Calculated properties

Compound  Space group  System  Functional  Remark  Result
β-silicon nitride  P6₃/m, #176  complex of Si on the N site and a vacancy on the N sublattice (Si_N–V_N), charge +1, spin 1/2, on the N site with 3 Si at a mean 1.73 Å and the N site with 3 Si at a mean 1.74 Å, about C1 symmetry, nucleus: N with 3 Si at 1.74 to 1.79 Å, 4.32 Å from the atom with the most spin  HSE06  -  a_iso(¹⁴N) 20.8 MHz; dipolar hyperfine coupling T of ¹⁴N (A∥ = A_iso + 2T) 2.10 MHz; ¹⁴N nuclear quadrupole coupling constant -2.37 MHz; EFG asymmetry parameter η 0.38; Voronoi spin population of the atom 0.042 electrons; PAW-sphere s spin population of the atom 0.007 electrons
wurtzite AlN  P63mc  As on N's site, charge +2, spin 1, about Cs symmetry, nucleus: N with 4 Al at 1.85 to 1.91 Å, 3.13 Å from the atom with the most spin, mean of 2 alike  r2SCAN on HSE06 geometries  in a test radical the isotropic part was over 25% off the all-electron value  a_iso(¹⁴N) 5.41 MHz; dipolar hyperfine coupling T of ¹⁴N (A∥ = A_iso + 2T) 2.84 MHz
gallium nitride  -  N on the Ga site (N_Ga), charge -1, spin 1/2, about Cs symmetry, nucleus: N with 2 N at 1.46 Å, part of the defect and with the most spin  DD-PBE0 on HSE06 geometries  -  a_iso(¹⁴N) 41.6 MHz; dipolar hyperfine coupling T of ¹⁴N (A∥ = A_iso + 2T) 39.6 MHz; ¹⁴N nuclear quadrupole coupling constant 4.54 MHz; Voronoi spin population of the atom 0.674 electrons
sinoite (disilicon dinitride oxide)  -  complex of a vacancy on the O sublattice and a vacancy on the Si sublattice (V_O–V_Si), charge -3, spin 1/2, about C1 symmetry, nucleus: N with 3 Si at 1.72 to 1.76 Å, 1.76 Å from the atom with the most spin  PBEsol on HSE06 geometries  -  a_iso(¹⁴N) 30.0 MHz; dipolar hyperfine coupling T of ¹⁴N (A∥ = A_iso + 2T) 4.30 MHz; ¹⁴N nuclear quadrupole coupling constant -1.95 MHz; Voronoi spin population of the atom 0.090 electrons